DFT (PBEsol) predicts that ordered BaZr₀.₅Ti₀.₅O₃ (Fm3̄m, no. 225) has a mean electron mass of 0.58 m_e.
GFN1-xTB (tight binding) gives Ti₃SiO₈ (C2/m, no. 12) (-0.8% biaxial strain in the (001) plane) (remark: doubtful) a mean electron mass of 1.55 m_e.
DFT (PBEsol) gives ordered Cd₀.₂₅Zn₀.₇₅S (P3m1, no. 156) a mean electron mass of 0.16 m_e.
DFT (PBEsol) gives ordered In₀.₃₇₅Al₀.₆₂₅N (P3m1, no. 156) (+1.5% uniaxial strain along [0001]) a mean electron mass of 0.17 m_e.
r2SCAN+rVV10 predicts that SrCaZr2O6 (P4/mmm) has a mean electron mass of 0.51 m_e.
GFN1-xTB (tight binding) predicts that AlB₅N₆ (Amm2, no. 38) (remark: doubtful: it relaxed to a cell whose proportions differ from the given one's by over 8%) has a mean electron mass of 1.12 m_e.
DFT (PBE) predicts that ordered Hf₀.₂₅Zr₀.₇₅O₂ (P1, no. 1) has a mean electron mass of 1.63 m_e.
rev-vdW-DF2 gives MgTiSe₃ (P4mm, no. 99) (remark: doubtful) a mean electron mass of 0.54 m_e.
DFT (PBEsol) gives AlSc₂Ga₃N₆ (P3m1, no. 156) a mean electron mass of 0.42 m_e.
DFT (PBE) predicts that Sr2HfTiO6 (P4/m) (+1.5% biaxial strain in the (001) plane, other dimensions held) has a mean electron mass of 0.73 m_e.
DFT (PBE) gives Ga₂B₃N₃P₂ (Cm, no. 8) a mean electron mass of 0.41 m_e.
DFT (r2SCAN) predicts that NaNbSe2 (P63/mmc) (+2.4% biaxial strain in the (0001) plane, other dimensions held) has a mean electron mass of 0.60 m_e.